Simulation summary

Task: estimate the r²SCAN molecular dynamics result for the Mo PKA in MoS2 (2H stacking, CN = 6 (S), 150-atom cell, 0 K, cell parameters from r2SCAN+rVV10, launched in the [-0.32 1 -0.68 -0.47] direction, 16° off the nearest bond, miss distance 0.7 Å from the S atom 2.3 Å in front, one MD trajectory, 22.6 eV PKA).
Answer: number of Mo lattice sites left unoccupied 0.00, number of S lattice sites left unoccupied 1, final count of defect atoms (interstitials + shifted atoms + antisites) 1, number of replacement atoms (excluding antisites) 0.00 and final PKA displacement 0.1 Å